PBEsol + Landauer transport gives the Σ61 (954)[-111] symmetric tilt grain boundary in fcc Ir (remark: the same calculation in r2SCAN missed its lab check) an area-specific resistance of 0.579 fΩ m², a mean electron reflectance of 53.8 % and an area-normalized Landauer conductance of 0.9290 ×10¹⁵ S/m². LAK + Landauer transport predicts that the fcc Cu(111) / hcp Ru(0001) junction (the lowest in energy of 3 small samples, listed from the bottom up, matched at 13:12 surface cells, strained by up to 1.4%, each crystal's close-packed rows turned from the last one's by 16°, with about 50% of the atoms exchanged at random between the two interfacial planes) (remark: the same calculation in r2SCAN missed its lab check on sharp joins of pure metals; the mixing is imposed, and needn't be stable) has an area-specific resistance of 0.997 fΩ m², a R̄ (incident from bottom Cu) of 48.2 %, a mean probability of electron backscattering into the upper Ru for incidence from that side of 66.8 % and an area-normalized Landauer conductance of 0.5766 ×10¹⁵ S/m². LAK + Landauer transport gives the bcc Mo(110) / Ca-terminated CrB-type CaSi(010) junction (layers listed bottom to top, 15:6 commensurate supercell, up to 0.5% strain, close-packed directions misaligned by 19° between successive crystals) (remark: the same calculation in r2SCAN missed its lab check on sharp joins of pure metals; an idealized interface; may not be converged; sensitive to the cell, as the crystal has few channels; a lower structure may exist) an area-specific resistance of 11.9 fΩ m², a R̄ (incident from bottom Mo) of 94.2 %, a mean electron reflection probability for incidence from the upper CaSi of 55.6 % and an area-normalized Landauer conductance of 0.06322 ×10¹⁵ S/m². LAK + Landauer transport gives the bcc W(110) / 7 N atoms per nm² / fcc Cu(111) junction (listed from the bottom up, matched at 14:18 surface cells, strained by up to 1.3%, each crystal's close-packed rows turned from the last one's by 6°) (remark: the same calculation in r2SCAN missed its lab check on sharp joins of pure metals; an idealized interface; a lower structure may exist) an area-specific resistance of 1.83 fΩ m², a R̄ (incident from bottom W) of 52.2 %, a mean probability of electron backscattering into the upper Cu for incidence from that side of 70.1 % and an area-normalized Landauer conductance of 0.3343 ×10¹⁵ S/m². LAK + Landauer transport predicts that the bcc Mo(110) / 7.5 F atoms per nm² / CsCl-type NiAl(110) junction (listed from the bottom up, matched at 9:6 surface cells, strained by up to 2.5%, each crystal's close-packed rows turned from the last one's by 16°) (remark: the same calculation in r2SCAN missed its lab check on sharp joins of pure metals; an idealized interface; a lower structure may exist) has an area-specific resistance of 2.56 fΩ m², a R̄ (incident from bottom Mo) of 73.5 %, a mean electron reflection probability for incidence from the upper NiAl of 72.8 % and an area-normalized Landauer conductance of 0.2860 ×10¹⁵ S/m². r2SCAN + Landauer transport gives the Σ21 (4-21)[11-2] symmetric tilt grain boundary in fcc Ag (remark: this method missed its lab check) an area-specific resistance of 0.105 fΩ m², a mean electron reflectance of 8.51 % and an area-normalized Landauer conductance of 0.8071 ×10¹⁵ S/m². PBEsol + Landauer transport gives the asymmetric 43.2° grain boundary (5 -8 4)/(-10 -2 1) (Σ35) in fluorite NiSi2 (remark: the same calculation in r2SCAN missed its lab check on pure metals' clean boundaries; a form of nearly equal energy has another resistance) an area-specific resistance of 3.91 fΩ m², a ⟨R⟩ for electrons impinging from the (5 -8 4) grain of 70.7 %, a ⟨R⟩ for electrons impinging from the (-10 -2 1) grain of 68.0 % and an area-normalized Landauer conductance of 0.1775 ×10¹⁵ S/m². PBEsol + Landauer transport gives the Σ83 (119)[1-10] symmetric tilt grain boundary in fcc Cu (remark: the same calculation in r2SCAN missed its lab check; may depend on the cell's size) an area-specific resistance of 0.110 fΩ m², a mean electron reflectance of 11.0 % and an area-normalized Landauer conductance of 1.000 ×10¹⁵ S/m². LAK + Landauer transport gives the Li-rich antiphase boundary on (1 0 1) with displacement vector 1/2[1 -1 0] in L12 Al3Li (remark: the same calculation in r2SCAN missed its lab check on pure metals' clean boundaries) an area-specific resistance of 0.447 fΩ m², a mean electron reflectance of 28.9 % and an area-normalized Landauer conductance of 0.6452 ×10¹⁵ S/m². LAK + Landauer transport predicts that the Σ7 (111) twist grain boundary in fcc Al (remark: the same calculation in r2SCAN missed its lab check) has an area-specific resistance of 0.301 fΩ m², a mean electron reflectance of 29.2 % and an area-normalized Landauer conductance of 0.9707 ×10¹⁵ S/m². r2SCAN + Landauer transport gives the bcc Mo(110) / 4 atomic planes of Mo2N (fcc metal with ordered N in half of its octahedral holes)(001) / bcc Mo(110) junction (layers named in order from the bottom, domain matching 8:3:8 in surface cells, strain within 3.2%, close-packed rows offset in azimuth by 8° then 8° relative to the preceding layer) (remark: this method missed its lab check on sharp joins of pure metals; an idealized interface; a layer is distorted or partly rebuilt; a lower structure may exist) an area-specific resistance of 2.38 fΩ m², a mean electron reflectance of 73.4 % and an area-normalized Landauer conductance of 0.3089 ×10¹⁵ S/m². LAK + Landauer transport gives the asymmetric 8.2° tilt grain boundary about [0001], (1 -2 1 0)/(3 -8 5 0) in hcp Ru (remark: the same calculation in r2SCAN missed its lab check; a lower structure may exist) an area-specific resistance of 0.283 fΩ m², a ⟨R⟩ for electrons impinging from the (1 -2 1 0) grain of 29.0 %, a ⟨R⟩ for electrons impinging from the (3 -8 5 0) grain of 29.7 % and an area-normalized Landauer conductance of 1.038 ×10¹⁵ S/m². PBEsol+SOC + Landauer transport gives the Ir(111) (fcc)/NiAl(110) (CsCl-type) contact (bottom → top, 13:7 surface cells, ε_max = 1.4%, close-packed rows ∥) (remark: the same calculation in r2SCAN missed its lab check on sharp joins of pure metals; an idealized interface) an area-specific resistance of 0.752 fΩ m², a R̄ (incident from bottom Ir) of 64.0 %, a mean electron reflection probability for incidence from the upper NiAl of 35.6 % and an area-normalized Landauer conductance of 0.6621 ×10¹⁵ S/m². PBEsol+SOC + Landauer transport predicts that the asymmetric 61.9° grain boundary (1 -5 5)/(-7 -1 1) (Σ17) in CsCl-type OsAl (remark: the same calculation in r2SCAN missed its lab check on pure metals' clean boundaries; a form of nearly equal energy has another resistance) has an area-specific resistance of 1.88 fΩ m², a ⟨R⟩ for electrons impinging from the (1 -5 5) grain of 70.2 %, a ⟨R⟩ for electrons impinging from the (-7 -1 1) grain of 69.4 % and an area-normalized Landauer conductance of 0.3719 ×10¹⁵ S/m². PBEsol + Landauer transport gives the bcc Mo(110)/O/bcc Mo(110) junction with 14.2 O atoms per nm² (from bottom to top, no twist between close-packed directions) (remark: the same calculation in r2SCAN missed its lab check on sharp joins of pure metals; an idealized interface) an area-specific resistance of 3.44 fΩ m², a mean electron reflectance of 80.4 % and an area-normalized Landauer conductance of 0.2336 ×10¹⁵ S/m². LAK + Landauer transport gives the Σ57 (227)[1-10] symmetric tilt grain boundary in bcc W (remark: the same calculation in r2SCAN missed its lab check) an area-specific resistance of 1.64 fΩ m², a mean electron reflectance of 55.4 % and an area-normalized Landauer conductance of 0.3376 ×10¹⁵ S/m². PBEsol + Landauer transport predicts that the bcc Mo(110) / Al4-terminated Pnma Al3Ni(011) junction (layers listed bottom to top, 8:1 commensurate supercell, up to 2.2% strain, close-packed directions misaligned by 12° between successive crystals) (remark: the same calculation in r2SCAN missed its lab check on sharp joins of pure metals; an idealized interface) has an area-specific resistance of 3.30 fΩ m², a R̄ (incident from bottom Mo) of 82.0 %, a mean electron reflection probability for incidence from the upper Al3Ni of 58.3 % and an area-normalized Landauer conductance of 0.2126 ×10¹⁵ S/m². LDA + Landauer transport predicts that the CsCl-type RuAl(110) / one sheet of h-BN / CsCl-type RuAl(110) junction (listed from the bottom up, matched at 5:12:5 surface cells, strained by up to 1.4%, each crystal's close-packed rows turned from the last one's by 5° then 5°, taking the sheet's zigzag rows) (remark: the same calculation in r2SCAN missed its lab check on sharp joins of pure metals; an idealized interface; a layer is distorted or partly rebuilt; its magnetic state is unsure) has an area-specific resistance of 5.09 fΩ m², a mean electron reflectance of 87.4 % and an area-normalized Landauer conductance of 0.1716 ×10¹⁵ S/m². LAK + Landauer transport predicts that the CsCl-type RuAl(110) / about 10 Å of melt-quenched TaN / CsCl-type RuAl(110) junction (lowest-energy structure of 3 small-cell samples, stack written from bottom to top, close-packed directions parallel) (remark: the same calculation in r2SCAN missed its lab check on sharp joins of pure metals; a learned potential made the glass) has an area-specific resistance of 6.42 fΩ m², a mean electron reflectance of 89.7 % and an area-normalized Landauer conductance of 0.1397 ×10¹⁵ S/m². r2SCAN + Landauer transport predicts that Ni substituting for Si at the asymmetric 104° grain boundary (2 -3 5)/(-1 0 -1) in MnP-type NiSi (lowest-energy configuration found, 6.33 antisites/nm²) (remark: this method missed its lab check on pure metals' clean boundaries; may depend on the cell's size; may not be converged) has an area-specific resistance of 2.72 fΩ m², a ⟨R⟩ for electrons impinging from the (2 -3 5) grain of 60.5 %, a ⟨R⟩ for electrons impinging from the (-1 0 -1) grain of 63.4 % and an area-normalized Landauer conductance of 0.2281 ×10¹⁵ S/m². PBEsol + Landauer transport gives the Σ17 (410)[001] symmetric tilt grain boundary in rock-salt ZrN (remark: the same calculation in r2SCAN missed its lab check on pure metals' clean boundaries; its magnetic state is unsure) an area-specific resistance of 1.20 fΩ m², a mean electron reflectance of 56.2 % and an area-normalized Landauer conductance of 0.4700 ×10¹⁵ S/m². PBEsol + Landauer transport gives the bcc W(110) / 4 atomic planes of hcp Ti(0001) / fcc Cu(111) junction (listed from the bottom up, matched at 10:9:12 surface cells, strained by up to 2.2%, each crystal's close-packed rows turned from the last one's by 0° then 29°) (remark: the same calculation in r2SCAN missed its lab check on sharp joins of pure metals; an idealized interface) an area-specific resistance of 5.21 fΩ m², a R̄ (incident from bottom W) of 82.4 %, a mean probability of electron backscattering into the upper Cu for incidence from that side of 85.5 % and an area-normalized Landauer conductance of 0.1611 ×10¹⁵ S/m². PBEsol + Landauer transport gives the Rh/Rh via interface, fcc (111) on both sides, with 12.4 S atoms/nm² at the interface (bottom to top, close-packed rows parallel, leads twinned) (remark: the same calculation in r2SCAN missed its lab check on sharp joins of pure metals; an idealized interface; a lower structure may exist) an area-specific resistance of 0.998 fΩ m², a mean electron reflectance of 68.4 % and an area-normalized Landauer conductance of 0.6852 ×10¹⁵ S/m². LAK + Landauer transport predicts that the L12 Al3Sc(111)/L12 Al3Sc(111) interface with 11.5 × 10¹⁴ N atoms/cm² (layers listed bottom to top, parallel close-packed rows, the two electrodes aligned) (remark: the same calculation in r2SCAN missed its lab check on sharp joins of pure metals; an idealized interface) has an area-specific resistance of 3.17 fΩ m², a mean electron reflectance of 63.1 % and an area-normalized Landauer conductance of 0.1990 ×10¹⁵ S/m². LAK + Landauer transport predicts that the (0001) hcp Os/(110) bcc Mo heterojunction (layers listed bottom to top, 15:14 commensurate supercell, up to 0.7% strain, close-packed directions misaligned by 11° between successive crystals) (remark: the same calculation in r2SCAN missed its lab check; an idealized interface) has an area-specific resistance of 0.992 fΩ m², a R̄ (incident from bottom Os) of 60.4 %, a mean probability of electron backscattering into the upper Mo for incidence from that side of 50.3 % and an area-normalized Landauer conductance of 0.5580 ×10¹⁵ S/m². PBEsol + Landauer transport gives the interface of hexagonal close-packed rhenium (0001) with face-centered cubic copper (111) (layers listed bottom to top, 13:16 commensurate supercell, up to 0.8% strain, close-packed directions misaligned by 14° between successive crystals) (remark: the same calculation in r2SCAN missed its lab check; an idealized interface) an area-specific resistance of 1.38 fΩ m², a R̄ (incident from bottom Re) of 69.2 %, a mean probability of electron backscattering into the upper Cu for incidence from that side of 58.3 % and an area-normalized Landauer conductance of 0.4635 ×10¹⁵ S/m². PBEsol + Landauer transport gives the Σ13 (320)[001] symmetric tilt grain boundary in bcc Nb (remark: the same calculation in r2SCAN missed its lab check) an area-specific resistance of 0.488 fΩ m², a mean electron reflectance of 48.1 % and an area-normalized Landauer conductance of 0.9864 ×10¹⁵ S/m². LAK + Landauer transport predicts that the Σ25 (430)[001] symmetric tilt grain boundary in fcc Au (remark: the same calculation in r2SCAN missed its lab check; may depend on the cell's size) has an area-specific resistance of 0.117 fΩ m², a mean electron reflectance of 9.50 % and an area-normalized Landauer conductance of 0.8151 ×10¹⁵ S/m². PBEsol + Landauer transport gives the hcp Ru(0001) / Al3-terminated C15 Al2Ca(111) junction (bottom → top, 4:1 surface cells, ε_max = 2.2%, close-packed rows ∥) (remark: the same calculation in r2SCAN missed its lab check on sharp joins of pure metals; an idealized interface) an area-specific resistance of 1.95 fΩ m², a R̄ (incident from bottom Ru) of 80.2 %, a mean electron reflection probability for incidence from the upper Al2Ca of 47.9 % and an area-normalized Landauer conductance of 0.3278 ×10¹⁵ S/m². PBEsol + Landauer transport gives the bcc Mo(110) / C49 ZrSi2(001) junction (listed from the bottom up, matched at 12:3 surface cells, strained by up to 1.9%, each crystal's close-packed rows turned from the last one's by 17°) (remark: the same calculation in r2SCAN missed its lab check on sharp joins of pure metals; an idealized interface; may not be converged) an area-specific resistance of 3.17 fΩ m², a R̄ (incident from bottom Mo) of 83.1 %, a mean electron reflection probability for incidence from the upper ZrSi2 of 46.9 % and an area-normalized Landauer conductance of 0.2047 ×10¹⁵ S/m². LAK + Landauer transport predicts that the asymmetric 46.4° grain boundary (12 -11 5)/(16 -3 -5) (Σ29) in CsCl-type RuAl (remark: the same calculation in r2SCAN missed its lab check on pure metals' clean boundaries) has an area-specific resistance of 1.33 fΩ m², a ⟨R⟩ for electrons impinging from the (12 -11 5) grain of 65.0 %, a ⟨R⟩ for electrons impinging from the (16 -3 -5) grain of 63.3 % and an area-normalized Landauer conductance of 0.4808 ×10¹⁵ S/m². PBEsol+SOC + Landauer transport predicts that the BCC Ta(110) to CsCl-type NiAl(110) contact (listed from the bottom up, matched at 6:4 surface cells, each crystal's close-packed rows turned from the last one's by 16°) (remark: the same calculation in r2SCAN missed its lab check on sharp joins of pure metals; an idealized interface) has an area-specific resistance of 1.05 fΩ m², a R̄ (incident from bottom Ta) of 68.4 %, a mean electron reflection probability for incidence from the upper NiAl of 46.8 % and an area-normalized Landauer conductance of 0.5477 ×10¹⁵ S/m².